Simulation summary

Within PBEsol on r2SCAN+rVV10 geometries, perovskite-type SrTiO3 ((111) film at +1% biaxial strain, space group Cc, pseudocubic axes a ≤ b ≤ c) (remark: not checked against measurements) is found to have a mean Born effective charge of O along a of -3.14 e, a mean Born effective charge of O along b of -3.18 e and a mean Born effective charge of O along c of -3.16 e.

perovskite-phase SrTiO3 with Ti and O vacancies (1 and 2, respectively, per 8 formula units) (most favorable arrangement found, cell and ions relaxed, space group P1, referred to pseudo-cubic axes a ≤ b ≤ c) was studied in PBEsol on r2SCAN+rVV10 geometries (remark: not checked against measurements), where its mean Born effective charge of O along a equals -2.86 e, its mean Born effective charge of O along b equals -2.85 e and its mean Born effective charge of O along c equals -2.81 e.

rutile TiO2 with 2 Ti replaced by Sc and 1 oxygen vacancy in a supercell of 8 formula units (Imm2 configuration, lowest in energy of those found, (110) film with biaxial strain η = +2%, axes in the ideal rutile setting, b ≥ a) was studied in PBEsol on r2SCAN+rVV10 geometries (remark: not checked against measurements; for one orientation of the dopants), where its mean Born effective charge of O along a equals -2.74 e, its mean Born effective charge of O along b equals -2.74 e and its mean Born effective charge of O along c equals -3.16 e.

Within PBEsol on r2SCAN+rVV10 geometries, rutile TiO2 with 2 La for Ti and 2 interstitial H in 8 formula units (lowest arrangement found, stress-free, space group P-1, the ideal rutile cell's axes a ≤ b) (remark: not checked against measurements; the rutile cell is probably only metastable; the rutile cell is partly reconstructed) is found to have a mean Born effective charge of O along a of -2.52 e, a mean Born effective charge of O along b of -2.61 e, a mean Born effective charge of O along c of -2.94 e, a mean Born effective charge of H along a of 0.83 e, a mean Born effective charge of H along b of 0.46 e and a mean Born effective charge of H along c of 0.34 e.

Within PBEsol on r2SCAN+rVV10 geometries, (Al, F) co-doped anatase TiO2 (1 Al_Ti + 1 F_O in 8 f.u.) (most stable configuration found, fully relaxed cell, Cm symmetry, parent anatase axes a ≤ b) (remark: not checked against measurements) is found to have a mean Born effective charge of O along a of -2.92 e, a mean Born effective charge of O along b of -3.16 e, a mean Born effective charge of O along c of -2.62 e, a mean Born effective charge of F along a of -2.18 e, a mean Born effective charge of F along b of -0.78 e and a mean Born effective charge of F along c of -1.63 e.

Within PBEsol on r2SCAN+rVV10 geometries, Be-substituted rocksalt MgO (2 Be_Mg per 16-f.u. cell) (single SQS, (111) film under +1% biaxial strain, space group P1, pseudocubic axes a ≤ b ≤ c) (remark: not checked against measurements) is found to have a mean Born effective charge of O along a of -1.96 e, a mean Born effective charge of O along b of -1.96 e and a mean Born effective charge of O along c of -1.97 e.

TiO2 (anatase, 16 f.u.) with Al on 1 of the Ti sites and 1 H in interstitial positions (most stable of the configurations tested, unstressed, P1 space group, axes in the ideal anatase setting with a ≤ b) was studied in PBEsol on r2SCAN+rVV10 geometries (remark: not checked against measurements), where its mean Born effective charge of O along a equals -3.16 e, its mean Born effective charge of O along b equals -3.09 e, its mean Born effective charge of O along c equals -2.73 e, its mean Born effective charge of H along a equals 0.59 e, its mean Born effective charge of H along b equals 0.62 e and its mean Born effective charge of H along c equals 0.46 e.

Within PBEsol on r2SCAN+rVV10 geometries, rutile TiO2 with 2 Ga for Ti and 1 O vacancy in 8 formula units (lowest arrangement found, (110) film at +2% biaxial strain, space group P1, the ideal rutile cell's axes a ≤ b) (remark: not checked against measurements; for one orientation of the dopants) is found to have a mean Born effective charge of O along a of -2.56 e, a mean Born effective charge of O along b of -2.68 e and a mean Born effective charge of O along c of -3.12 e.

Within PBEsol on r2SCAN+rVV10 geometries, rutile TiO2 with 2 Ti replaced by Al and 1 oxygen vacancy in a supercell of 24 formula units (lowest arrangement found, stress-free, space group Amm2, the ideal rutile cell's axes a ≤ b) (remark: not checked against measurements) is found to have a mean Born effective charge of O along a of -2.85 e, a mean Born effective charge of O along b of -2.85 e and a mean Born effective charge of O along c of -3.54 e.

perovskite-type BaSnO3 ((110) film at -2% biaxial strain, space group Cmmm, pseudocubic axes a ≤ b) was studied in PBEsol on r2SCAN+rVV10 geometries (remark: not checked against measurements; functionals give different space groups), where its mean Born effective charge of O along a equals -2.40 e, its mean Born effective charge of O along b equals -2.41 e and its mean Born effective charge of O along c equals -2.39 e.

rutile TiO2 with 2 Al for Ti and 1 O vacancy in 8 formula units (lowest arrangement found, (110) film at +2% biaxial strain, space group Cm, the ideal rutile cell's axes a ≤ b) was studied in PBEsol on r2SCAN+rVV10 geometries (remark: not checked against measurements), where its mean Born effective charge of O along a equals -2.57 e, its mean Born effective charge of O along b equals -2.57 e and its mean Born effective charge of O along c equals -2.95 e.

rutile TiO2 with 1 Sn for Ti in 8 formula units ((001) film at 0% biaxial strain, space group C2/m, the ideal rutile cell's axes a ≤ b) was studied in PBEsol on r2SCAN+rVV10 geometries (remark: not checked against measurements), where its mean Born effective charge of O along a equals -2.95 e, its mean Born effective charge of O along b equals -2.95 e and its mean Born effective charge of O along c equals -3.56 e.

Within PBEsol on r2SCAN+rVV10 geometries, anatase TiO2:Al (2 Al replacing Ti, 1 O vacancy, 16-formula-unit cell) (lowest-energy configuration found, relaxed to zero stress, space group P2/m, parent anatase axes with a ≤ b) (remark: not checked against measurements; its symmetry isn't settled) is found to have a mean Born effective charge of O along a of -3.06 e, a mean Born effective charge of O along b of -2.90 e and a mean Born effective charge of O along c of -2.71 e.

rutile TiO2 with 1 Ti replaced by Mg and 1 oxygen vacancy in a supercell of 8 formula units (coherent epitaxial (101) film on MoO2, most stable of the arrangements tested, P1 structure, in the ideal rutile frame) was studied in PBEsol on r2SCAN+rVV10 geometries (remark: not checked against measurements; for one orientation of the dopants), where its mean Born effective charge of O along a equals -2.50 e, its mean Born effective charge of O along b equals -2.57 e and its mean Born effective charge of O along c equals -3.10 e.

Sr4Ti3O10 in the Ruddlesden-Popper structure ((001) film, +0.5% epitaxial strain, I4/mmm phase, ideal RP cell axes, a ≤ b) was studied in PBEsol on r2SCAN+rVV10 geometries (remark: not checked against measurements), where its mean Born effective charge of O along a equals -3.11 e, its mean Born effective charge of O along b equals -3.11 e and its mean Born effective charge of O along c equals -2.94 e.

perovskite-type BaTiO3 ((110) film clamped to the lattice of SrRuO3, space group Amm2, pseudocubic axes a ≤ b) was studied in PBEsol on r2SCAN+rVV10 geometries (remark: not checked against measurements), where its mean Born effective charge of O along a equals -3.01 e, its mean Born effective charge of O along b equals -3.01 e and its mean Born effective charge of O along c equals -3.27 e.

Within PBEsol on r2SCAN+rVV10 geometries, perovskite SrHfO3 (stress-free, space group Pnma, pseudocubic axes a ≤ b ≤ c) (remark: not checked against measurements) is found to have a mean Born effective charge of O along a of -2.73 e, a mean Born effective charge of O along b of -2.75 e and a mean Born effective charge of O along c of -2.75 e.

Ba2HfO4 in the Ruddlesden-Popper structure (SG I4/mmm, stress = 0, ideal RP axes a ≤ b) was studied in PBEsol on r2SCAN+rVV10 geometries (remark: not checked against measurements), where its mean Born effective charge of O along a equals -2.71 e, its mean Born effective charge of O along b equals -2.71 e and its mean Born effective charge of O along c equals -2.75 e.

Within PBEsol on r2SCAN+rVV10 geometries, (N, F) co-doped CaTiO3 perovskite (1 N and 1 F on O sites per 8 f.u.) (most favorable arrangement found, cell and ions relaxed, space group P1, referred to pseudo-cubic axes a ≤ b ≤ c) (remark: not checked against measurements) is found to have a mean Born effective charge of O along a of -3.18 e, a mean Born effective charge of O along b of -3.18 e, a mean Born effective charge of O along c of -2.83 e, a mean Born effective charge of N along a of -1.83 e, a mean Born effective charge of N along b of -1.84 e and a mean Born effective charge of N along c of -5.72 e.

anatase TiO2:Nd (2 Nd replacing Ti, 1 O vacancy, 8-formula-unit cell) (most stable of the configurations tested, unstressed, P1 space group, axes in the ideal anatase setting with a ≤ b) was studied in PBEsol on r2SCAN+rVV10 geometries (remark: not checked against measurements; the anatase cell is probably only metastable; the anatase cell is partly reconstructed), where its mean Born effective charge of O along a equals -2.77 e, its mean Born effective charge of O along b equals -2.49 e and its mean Born effective charge of O along c equals -2.51 e.

perovskite LaYbO3 (stress-free, space group Pnma, pseudocubic axes a ≤ b ≤ c) was studied in PBEsol on r2SCAN+rVV10 geometries (remark: not checked against measurements), where its mean Born effective charge of O along a equals -2.72 e, its mean Born effective charge of O along b equals -2.72 e and its mean Born effective charge of O along c equals -2.53 e.

Within PBEsol on r2SCAN+rVV10 geometries, perovskite-type KTaO3 ((001) layer biaxially strained by -1%, P4mm space group, pseudocubic a axis no longer than b) (remark: not checked against measurements) is found to have a mean Born effective charge of O along a of -3.29 e, a mean Born effective charge of O along b of -3.29 e and a mean Born effective charge of O along c of -3.18 e.

perovskite-type SrSnO3 ((111) film at 0% biaxial strain, space group Pnma, pseudocubic axes a ≤ b ≤ c) was studied in PBEsol on r2SCAN+rVV10 geometries (remark: not checked against measurements), where its mean Born effective charge of O along a equals -2.26 e, its mean Born effective charge of O along b equals -2.28 e and its mean Born effective charge of O along c equals -2.28 e.

rutile TiO2 with 1 Ti replaced by Be and 1 oxygen vacancy in a supercell of 12 formula units (space group P1, lowest-energy configuration sampled, fully relaxed at zero pressure, a ≤ b in the parent rutile frame) was studied in PBEsol on r2SCAN+rVV10 geometries (remark: not checked against measurements), where its mean Born effective charge of O along a equals -2.82 e, its mean Born effective charge of O along b equals -2.77 e and its mean Born effective charge of O along c equals -3.40 e.

perovskite-type CaGeO3 (stress-free Pnma crystal, a ≤ b ≤ c along the pseudocubic cell edges) was studied in PBEsol on r2SCAN+rVV10 geometries (remark: not checked against measurements), where its mean Born effective charge of O along a equals -2.28 e, its mean Born effective charge of O along b equals -2.28 e and its mean Born effective charge of O along c equals -2.28 e.

TiO2 (anatase, 8 f.u.) with Be on 1 of the Ti sites and 2 H in interstitial positions (most stable of the configurations tested, unstressed, P1 space group, axes in the ideal anatase setting with a ≤ b) was studied in PBEsol on r2SCAN+rVV10 geometries (remark: not checked against measurements), where its mean Born effective charge of O along a equals -3.01 e, its mean Born effective charge of O along b equals -2.74 e, its mean Born effective charge of O along c equals -2.53 e, its mean Born effective charge of H along a equals 0.79 e, its mean Born effective charge of H along b equals 0.51 e and its mean Born effective charge of H along c equals 0.47 e.

a (001) SrTiO3/CaHfO3 perovskite SL (1 and 1 cation planes in turn, stress-free, space group Pc, pseudocubic axes a ≤ b) was studied in PBEsol on r2SCAN+rVV10 geometries (remark: not checked against measurements), where its mean Born effective charge of O along a equals -2.79 e, its mean Born effective charge of O along b equals -2.79 e and its mean Born effective charge of O along c equals -2.85 e.

Be-substituted rocksalt MgO (1 Be_Mg per 16-f.u. cell) ((001) film clamped to the lattice of TiN, space group Cm, pseudocubic axes a ≤ b) was studied in PBEsol on r2SCAN+rVV10 geometries (remark: not checked against measurements), where its mean Born effective charge of O along a equals -1.98 e, its mean Born effective charge of O along b equals -1.98 e and its mean Born effective charge of O along c equals -1.96 e.

Within PBEsol on r2SCAN+rVV10 geometries, a superlattice of alternating (001) layers of anatase TiO2 and SiO2 (repeated bilayers of 2 and 2 cation planes, free of stress, P21/m symmetry, axes follow the ideal anatase cell, labeled so that a ≤ b) (remark: not checked against measurements) is found to have a mean Born effective charge of O along a of -2.43 e, a mean Born effective charge of O along b of -2.32 e and a mean Born effective charge of O along c of -2.10 e.

Within PBEsol on r2SCAN+rVV10 geometries, rutile TiO2 with 2 Te for Ti in 8 formula units (one quasi-random cell, stress-free, space group Cm, the ideal rutile cell's axes a ≤ b) (remark: not checked against measurements) is found to have a mean Born effective charge of O along a of -2.95 e, a mean Born effective charge of O along b of -2.95 e and a mean Born effective charge of O along c of -3.56 e.

Within PBEsol on r2SCAN+rVV10 geometries, Sr4Ti3O10 in the Ruddlesden-Popper structure ((001) film clamped to the lattice of SrRuO3, space group I4/mmm, the ideal Ruddlesden-Popper cell's axes a ≤ b) (remark: not checked against measurements) is found to have a mean Born effective charge of O along a of -3.12 e, a mean Born effective charge of O along b of -3.12 e and a mean Born effective charge of O along c of -2.94 e.

Within PBEsol on r2SCAN+rVV10 geometries, TiO2 in the rutile structure with Al on 2 of the Ti sites and Cl on 2 of the O sites in 8 formula units (lowest in energy of the arrangements tried, relaxed to σ_ij = 0, Cm space group, indexed on the ideal rutile cell with a ≤ b) (remark: not checked against measurements) is found to have a mean Born effective charge of O along a of -2.41 e, a mean Born effective charge of O along b of -2.41 e, a mean Born effective charge of O along c of -3.10 e, a mean Born effective charge of Cl along a of -1.28 e, a mean Born effective charge of Cl along b of -1.28 e and a mean Born effective charge of Cl along c of -1.21 e.